Relaxed structures from a DFT study of interstitial Ta at the 90° Shockley partial in Si (Fd-3m)

They can include metastable forms and reference structures, such as a clean host or a free molecule. Learned potentials proposed many of the starting structures, and made any amorphous part.

The defect in the dipole's cell (Si576Ta, charge -3, net moment 1.9 μB), relaxed in r2SCAN:
577
Lattice="18.8433 -18.9121 -0.0004 21.0148 18.9121 -0.0003 0 0 15.3992" pbc="T T T"
Si 16.438 -13.002 0.034
Si 23.078 -12.989 0.039
Si 18.655 -12.208 0.032
Si 25.251 -12.154 0.034
Si 11.923 -9.849 0.022
Si 7.477 -6.646 0.04
Si 9.707 -5.778 0.039
Si 30.701 5.848 0.017
Si 32.947 6.663 0.034
Si 28.491 9.867 0.02
Si 15.174 12.148 0.028
Si 21.755 12.215 0.029
Si 17.344 12.99 0.032
Si 23.968 13.008 0.037
Si 20.997 -16.15 0.085
Si 16.525 -15.362 0.068
Si 9.701 -3.362 0.058
Si 31.862 -3.097 0.08
Si 5.068 -2.741 0.09
Si 35.326 2.734 0.079
Si 8.642 2.891 0.119
Si 30.716 3.468 0.073
Si 4.332 3.57 0.088
Si 17.248 15.342 0.078
Si 23.871 15.367 0.074
Si 19.42 16.159 0.081
Si 4.727 -0.387 0.227
Si 37.939 -0.395 0.157
Si 2.471 0.404 0.162
Si 35.681 0.386 0.214
Si 9.101 0.611 0.497
Si 31.325 -0.959 0.674
Si 11.36 0.61 1.462
Si 29.043 -0.484 1.661
Si 15.758 -0.401 1.719
Si 26.45 -3.563 1.827
Si 13.153 -3.474 1.832
Si 19.9 -3.544 1.841
Si 28.654 -2.814 1.792
Si 15.452 -2.745 1.832
Si 22.134 -2.732 1.834
Si 22.394 -0.38 1.792
Si 18.014 0.386 1.778
Si 24.639 0.423 1.757
Si 18.291 2.734 1.828
Si 24.952 2.77 1.849
Si 11.773 2.896 1.794
Si 20.521 3.549 1.841
Si 13.988 3.586 1.815
Si 15.281 -9.851 1.924
Si 21.941 -9.842 1.918
Si 28.515 -9.799 1.872
Si 17.513 -9.062 1.916
Si 10.81 -9.021 1.95
Si 24.137 -9.029 1.911
Si 30.73 -6.784 1.868
Si 17.552 -6.698 1.88
Si 24.163 -6.683 1.876
Si 13.084 -5.854 1.881
Si 19.785 -5.903 1.874
Si 26.369 -5.906 1.857
Si 27.23 3.544 1.888
Si 14.052 5.926 1.851
Si 20.634 5.908 1.873
Si 27.312 5.907 1.908
Si 16.262 6.688 1.871
Si 22.863 6.708 1.882
Si 9.684 6.796 1.867
Si 16.285 9.03 1.906
Si 29.606 9.042 1.947
Si 22.9 9.07 1.915
Si 11.898 9.81 1.871
Si 18.478 9.846 1.915
Si 25.129 9.863 1.926
Si 17.677 -16.147 2.001
Si 19.876 -15.351 2.001
Si 13.067 -13.042 1.968
Si 19.776 -12.995 1.961
Si 15.297 -12.226 1.956
Si 21.976 -12.197 1.957
Si 10.827 -6.616 1.953
Si 32.93 -6.035 1.98
Si 6.321 -5.875 1.969
Si 6.251 -3.503 2.002
Si 34.991 -2.773 2.012
Si 8.471 -2.639 2.016
Si 31.921 2.642 1.999
Si 5.433 2.769 2.022
Si 34.154 3.49 1.996
Si 7.563 3.66 2.031
Si 7.504 5.991 1.965
Si 29.578 6.637 1.957
Si 18.443 12.201 1.953
Si 25.108 12.231 1.956
Si 20.639 13.003 1.959
Si 20.535 15.359 1.998
Si 22.73 16.157 2.005
Si 32.889 -3.719 2.053
Si 1.399 -0.396 2.081
Si 34.595 -0.425 2.148
Si 39.005 0.405 2.077
Si 5.801 0.421 2.17
Si 32.281 0.266 2.349
Si 8.081 -0.301 2.359
Si 12.391 -0.302 3.452
Si 27.944 0.344 3.564
Si 14.682 0.395 3.624
Si 29.631 -3.725 3.733
Si 25.414 -2.735 3.744
Si 12.034 -2.644 3.75
Si 19.083 -0.406 3.713
Si 25.688 -0.385 3.672
Si 21.324 0.412 3.723
Si 15 2.741 3.734
Si 10.77 3.749 3.743
Si 18.629 -9.845 3.845
Si 25.22 -9.82 3.84
Si 14.16 -9.053 3.845
Si 20.844 -9.049 3.839
Si 27.418 -9.044 3.799
Si 14.194 -6.672 3.81
Si 20.877 -6.691 3.805
Si 27.42 -6.723 3.783
Si 29.636 -6.034 3.778
Si 16.447 -5.906 3.801
Si 23.09 -5.883 3.797
Si 16.553 -3.544 3.763
Si 23.195 -3.527 3.765
Si 18.812 -2.755 3.764
Si 28.359 2.678 3.781
Si 21.599 2.762 3.769
Si 17.223 3.525 3.756
Si 23.849 3.561 3.775
Si 17.329 5.879 3.79
Si 23.965 5.923 3.807
Si 10.777 6.055 3.781
Si 12.996 6.734 3.781
Si 19.54 6.694 3.802
Si 26.209 6.715 3.83
Si 12.998 9.055 3.798
Si 19.574 9.052 3.834
Si 15.205 9.803 3.842
Si 21.787 9.854 3.843
Si 20.999 -16.149 3.933
Si 16.54 -15.356 3.922
Si 16.443 -12.996 3.886
Si 23.078 -12.99 3.888
Si 18.659 -12.205 3.881
Si 25.252 -12.155 3.884
Si 11.922 -9.854 3.873
Si 7.478 -6.643 3.889
Si 9.708 -5.777 3.889
Si 9.702 -3.361 3.908
Si 31.767 -2.882 3.945
Si 5.071 -2.74 3.937
Si 35.342 2.743 3.935
Si 30.698 3.364 3.897
Si 4.334 3.57 3.937
Si 30.706 5.786 3.881
Si 32.935 6.657 3.887
Si 26.249 9.086 3.856
Si 28.492 9.871 3.873
Si 15.18 12.13 3.893
Si 21.757 12.214 3.877
Si 17.342 12.993 3.884
Si 23.97 13.009 3.885
Si 17.245 15.349 3.931
Si 23.875 15.367 3.921
Si 19.42 16.157 3.931
Si 37.929 -0.4 4.004
Si 2.48 0.406 4.005
Si 8.64 2.891 3.969
Si 4.734 -0.385 4.073
Si 35.663 0.384 4.057
Si 31.289 -0.604 4.347
Si 9.099 0.611 4.348
Si 11.358 0.61 5.311
Si 29.038 -0.595 5.355
Si 15.758 -0.401 5.573
Si 22.394 -0.38 5.648
Si 18.015 0.385 5.636
Si 24.637 0.42 5.609
Si 11.772 2.896 5.644
Si 28.516 -9.797 5.722
Si 30.73 -6.78 5.714
Si 17.554 -6.695 5.731
Si 24.16 -6.686 5.727
Si 13.085 -5.853 5.731
Si 19.786 -5.901 5.726
Si 26.366 -5.915 5.707
Si 26.428 -3.575 5.677
Si 13.154 -3.474 5.683
Si 19.899 -3.543 5.695
Si 28.645 -2.889 5.653
Si 15.453 -2.745 5.684
Si 22.131 -2.731 5.689
Si 18.287 2.733 5.681
Si 24.956 2.764 5.692
Si 20.515 3.549 5.696
Si 27.25 3.508 5.703
Si 13.986 3.586 5.666
Si 14.051 5.926 5.703
Si 20.631 5.908 5.725
Si 27.324 5.885 5.741
Si 16.264 6.677 5.721
Si 22.859 6.71 5.734
Si 9.684 6.797 5.717
Si 11.899 9.813 5.719
Si 13.08 -13.024 5.817
Si 19.78 -12.992 5.812
Si 15.307 -12.214 5.807
Si 21.978 -12.196 5.808
Si 15.286 -9.843 5.774
Si 21.941 -9.841 5.769
Si 17.517 -9.057 5.766
Si 10.81 -9.021 5.799
Si 24.138 -9.031 5.761
Si 10.827 -6.616 5.802
Si 32.916 -5.99 5.802
Si 6.319 -5.87 5.817
Si 31.938 2.651 5.848
Si 34.164 3.514 5.847
Si 7.503 5.991 5.816
Si 29.587 6.636 5.794
Si 16.29 9.015 5.755
Si 29.606 9.041 5.796
Si 22.899 9.072 5.766
Si 18.48 9.845 5.763
Si 25.124 9.872 5.78
Si 18.447 12.199 5.799
Si 25.106 12.238 5.809
Si 20.643 13.002 5.807
Si 20.543 15.358 5.844
Si 17.688 -16.143 5.852
Si 19.884 -15.348 5.852
Si 32.852 -3.656 5.853
Si 6.25 -3.499 5.851
Si 34.982 -2.764 5.861
Si 8.471 -2.637 5.866
Si 1.411 -0.395 5.921
Si 39.023 0.41 5.91
Si 5.431 2.77 5.873
Si 7.562 3.66 5.882
Si 22.736 16.157 5.852
Si 34.61 -0.416 6.016
Si 5.799 0.421 6.021
Si 8.08 -0.3 6.21
Si 32.32 0.309 6.188
Si 12.387 -0.303 7.302
Si 28.049 0.321 7.356
Si 25.752 -0.381 7.492
Si 14.678 0.395 7.474
Si 27.421 -6.721 7.637
Si 29.641 -6.043 7.634
Si 23.097 -5.878 7.649
Si 29.646 -3.737 7.603
Si 16.556 -3.542 7.615
Si 23.205 -3.521 7.617
Si 18.816 -2.754 7.619
Si 25.427 -2.727 7.598
Si 12.032 -2.645 7.6
Si 19.092 -0.405 7.57
Si 21.338 0.411 7.583
Si 14.996 2.74 7.584
Si 28.381 2.672 7.609
Si 21.606 2.762 7.616
Si 17.218 3.523 7.608
Si 23.859 3.56 7.62
Si 10.771 3.75 7.594
Si 17.329 5.876 7.642
Si 10.777 6.057 7.631
Si 12.995 6.74 7.632
Si 12.995 9.063 7.65
Si 16.45 -12.989 7.736
Si 23.078 -12.989 7.739
Si 18.665 -12.2 7.732
Si 25.252 -12.155 7.735
Si 11.924 -9.847 7.723
Si 18.633 -9.841 7.696
Si 25.221 -9.82 7.691
Si 14.163 -9.048 7.696
Si 20.848 -9.045 7.69
Si 27.418 -9.043 7.651
Si 14.197 -6.669 7.661
Si 20.883 -6.686 7.656
Si 7.476 -6.639 7.736
Si 16.45 -5.903 7.653
Si 9.707 -5.777 7.738
Si 30.715 3.39 7.735
Si 30.708 5.805 7.729
Si 23.967 5.922 7.654
Si 19.538 6.695 7.652
Si 26.214 6.701 7.666
Si 32.94 6.666 7.737
Si 19.574 9.053 7.684
Si 26.251 9.078 7.697
Si 15.204 9.81 7.674
Si 21.786 9.856 7.694
Si 28.489 9.878 7.716
Si 15.179 12.138 7.707
Si 21.757 12.215 7.728
Si 17.346 12.991 7.726
Si 23.968 13.013 7.738
Si 20.996 -16.149 7.787
Si 16.547 -15.349 7.771
Si 9.7 -3.361 7.758
Si 31.785 -2.899 7.796
Si 5.07 -2.739 7.788
Si 37.97 -0.393 7.839
Si 35.353 2.757 7.782
Si 8.641 2.892 7.82
Si 4.332 3.57 7.789
Si 17.255 15.344 7.766
Si 23.874 15.371 7.773
Si 19.427 16.159 7.771
Si 4.729 -0.385 7.924
Si 2.474 0.405 7.857
Si 35.729 0.405 7.886
Si 31.326 -0.618 8.16
Si 9.098 0.612 8.199
Si 29.091 -0.578 9.214
Si 11.357 0.61 9.162
Si 15.754 -0.401 9.421
Si 26.449 -3.56 9.531
Si 13.152 -3.473 9.532
Si 19.91 -3.539 9.547
Si 28.668 -2.868 9.513
Si 15.45 -2.744 9.533
Si 22.148 -2.726 9.544
Si 22.443 -0.378 9.494
Si 18.01 0.386 9.483
Si 24.712 0.412 9.459
Si 18.286 2.734 9.53
Si 24.968 2.763 9.534
Si 11.772 2.896 9.494
Si 27.258 3.506 9.537
Si 13.986 3.587 9.516
Si 20.514 3.551 9.54
Si 15.289 -9.839 9.625
Si 21.944 -9.838 9.62
Si 28.517 -9.795 9.574
Si 17.521 -9.054 9.617
Si 10.809 -9.018 9.648
Si 24.141 -9.026 9.612
Si 30.73 -6.768 9.578
Si 17.559 -6.691 9.582
Si 24.168 -6.679 9.578
Si 32.934 -6.026 9.633
Si 13.084 -5.852 9.581
Si 19.792 -5.897 9.578
Si 26.374 -5.903 9.56
Si 14.051 5.928 9.552
Si 20.631 5.909 9.573
Si 27.327 5.883 9.58
Si 16.262 6.685 9.567
Si 22.86 6.71 9.581
Si 29.579 6.66 9.632
Si 9.684 6.799 9.568
Si 16.286 9.026 9.597
Si 22.899 9.072 9.615
Si 29.601 9.055 9.638
Si 11.898 9.822 9.576
Si 18.479 9.846 9.611
Si 25.127 9.866 9.625
Si 18.445 12.2 9.647
Si 17.677 -16.143 9.71
Si 19.877 -15.348 9.706
Si 13.085 -13.017 9.666
Si 19.779 -12.992 9.664
Si 15.311 -12.21 9.657
Si 21.979 -12.194 9.659
Si 10.827 -6.615 9.652
Si 6.319 -5.872 9.668
Si 32.899 -3.709 9.669
Si 6.249 -3.501 9.703
Si 35.007 -2.771 9.695
Si 8.469 -2.638 9.716
Si 31.953 2.661 9.675
Si 5.432 2.77 9.723
Si 34.171 3.523 9.697
Si 7.563 3.661 9.732
Si 7.504 5.993 9.666
Si 25.107 12.234 9.656
Si 20.64 13.004 9.656
Si 20.539 15.36 9.693
Si 22.733 16.159 9.703
Si 1.406 -0.394 9.778
Si 34.686 -0.414 9.819
Si 39.016 0.41 9.771
Si 32.442 0.327 9.917
Si 5.797 0.421 9.872
Si 8.078 -0.301 10.061
Si 12.387 -0.302 11.153
Si 28.151 0.335 11.27
Si 14.678 0.396 11.323
Si 12.032 -2.644 11.45
Si 19.094 -0.406 11.409
Si 25.826 -0.374 11.361
Si 21.342 0.41 11.412
Si 14.999 2.742 11.434
Si 28.379 2.69 11.448
Si 10.77 3.749 11.444
Si 18.633 -9.843 11.547
Si 25.225 -9.815 11.542
Si 14.162 -9.049 11.545
Si 20.849 -9.043 11.54
Si 27.422 -9.035 11.501
Si 14.196 -6.669 11.51
Si 20.888 -6.684 11.507
Si 27.429 -6.711 11.489
Si 29.638 -6.001 11.494
Si 16.449 -5.904 11.501
Si 23.104 -5.871 11.501
Si 29.663 -3.683 11.48
Si 16.554 -3.543 11.463
Si 23.227 -3.514 11.471
Si 18.813 -2.754 11.464
Si 25.456 -2.714 11.459
Si 21.603 2.762 11.458
Si 30.691 3.424 11.537
Si 17.221 3.529 11.457
Si 23.853 3.558 11.457
Si 30.706 5.824 11.549
Si 17.327 5.884 11.491
Si 23.967 5.92 11.499
Si 10.777 6.056 11.481
Si 12.995 6.738 11.481
Si 19.539 6.696 11.501
Si 26.215 6.697 11.508
Si 12.997 9.06 11.499
Si 19.573 9.054 11.534
Si 26.251 9.074 11.544
Si 15.206 9.806 11.526
Si 21.785 9.856 11.544
Si 20.999 -16.148 11.636
Si 16.523 -15.357 11.63
Si 16.444 -12.996 11.588
Si 23.08 -12.987 11.59
Si 18.66 -12.203 11.583
Si 25.253 -12.151 11.586
Si 11.925 -9.848 11.572
Si 7.475 -6.641 11.588
Si 9.707 -5.777 11.588
Si 9.7 -3.361 11.608
Si 31.846 -2.948 11.585
Si 5.068 -2.741 11.64
Si 4.334 3.572 11.639
Si 32.94 6.667 11.585
Si 28.489 9.875 11.567
Si 15.182 12.132 11.56
Si 21.755 12.216 11.578
Si 17.346 12.99 11.576
Si 23.968 13.009 11.586
Si 17.256 15.343 11.617
Si 23.871 15.368 11.623
Si 19.426 16.161 11.624
Si 37.947 -0.392 11.701
Si 2.474 0.405 11.711
Si 35.319 2.745 11.651
Si 8.641 2.891 11.67
Si 31.476 -0.666 11.794
Si 4.729 -0.386 11.776
Si 35.693 0.393 11.758
Si 9.097 0.611 12.048
Si 11.357 0.61 13.013
Si 29.434 -0.375 13.103
Si 15.758 -0.4 13.268
Si 22.418 -0.38 13.333
Si 18.015 0.387 13.327
Si 24.677 0.418 13.271
Si 11.773 2.896 13.344
Si 28.517 -9.797 13.422
Si 30.729 -6.772 13.419
Si 17.553 -6.699 13.43
Si 24.188 -6.66 13.427
Si 13.084 -5.853 13.43
Si 19.786 -5.902 13.425
Si 26.4 -5.865 13.409
Si 13.152 -3.474 13.382
Si 19.902 -3.543 13.391
Si 26.535 -3.509 13.379
Si 15.451 -2.744 13.382
Si 22.136 -2.729 13.383
Si 28.747 -2.691 13.38
Si 31.831 2.594 13.44
Si 18.291 2.736 13.379
Si 24.951 2.766 13.375
Si 27.229 3.506 13.367
Si 13.987 3.586 13.365
Si 20.522 3.55 13.39
Si 14.052 5.926 13.401
Si 20.634 5.908 13.422
Si 27.315 5.88 13.429
Si 16.261 6.689 13.421
Si 22.863 6.708 13.43
Si 9.684 6.798 13.416
Si 11.898 9.819 13.422
Si 13.061 -13.058 13.514
Si 19.781 -12.99 13.513
Si 15.29 -12.232 13.505
Si 21.981 -12.189 13.508
Si 15.279 -9.855 13.474
Si 21.951 -9.832 13.469
Si 17.511 -9.063 13.466
Si 10.808 -9.021 13.497
Si 24.149 -9.012 13.461
Si 10.826 -6.617 13.502
Si 32.934 -6.03 13.488
Si 6.319 -5.874 13.519
Si 32.913 -3.712 13.499
Si 7.504 5.991 13.516
Si 29.573 6.642 13.468
Si 16.285 9.031 13.454
Si 29.602 9.044 13.491
Si 22.899 9.07 13.464
Si 18.478 9.847 13.463
Si 25.128 9.862 13.474
Si 18.443 12.201 13.499
Si 25.107 12.231 13.506
Si 20.638 13.004 13.508
Si 20.535 15.36 13.546
Si 17.68 -16.144 13.554
Si 19.879 -15.347 13.553
Si 6.248 -3.502 13.553
Si 35.014 -2.768 13.553
Si 8.469 -2.639 13.567
Si 1.402 -0.396 13.63
Si 39.01 0.407 13.625
Si 5.432 2.769 13.573
Si 34.081 3.465 13.566
Si 7.563 3.66 13.582
Si 22.73 16.157 13.555
Si 34.625 -0.423 13.706
Si 32.343 0.248 13.711
Si 5.797 0.42 13.723
Si 8.078 -0.301 13.911
Si 12.39 -0.302 15.001
Ta 30.297 0.987 15.134
Si 25.664 -0.418 15.207
Si 14.681 0.395 15.171
Si 27.856 0.392 15.23
Si 27.417 -9.044 15.348
Si 27.42 -6.723 15.334
Si 29.631 -6.03 15.337
Si 23.091 -5.886 15.345
Si 29.646 -3.72 15.295
Si 16.554 -3.544 15.312
Si 23.198 -3.534 15.309
Si 18.813 -2.754 15.312
Si 25.424 -2.762 15.287
Si 12.033 -2.645 15.299
Si 19.091 -0.405 15.258
Si 21.336 0.412 15.262
Si 15 2.741 15.283
Si 28.253 2.747 15.34
Si 21.61 2.762 15.312
Si 17.223 3.528 15.306
Si 23.864 3.559 15.316
Si 10.772 3.75 15.293
Si 17.329 5.883 15.341
Si 10.778 6.056 15.33
Si 12.997 6.737 15.329
Si 12.998 9.059 15.346
Si 18.627 -9.848 15.395
Si 25.221 -9.819 15.39
Si 14.161 -9.052 15.394
Si 20.843 -9.051 15.388
Si 14.195 -6.671 15.359
Si 20.878 -6.694 15.353
Si 16.448 -5.905 15.35
Si 23.968 5.92 15.352
Si 19.541 6.696 15.351
Si 26.217 6.695 15.366
Si 19.573 9.054 15.384
Si 26.252 9.071 15.396
Si 15.202 9.818 15.384
Si 21.786 9.855 15.393
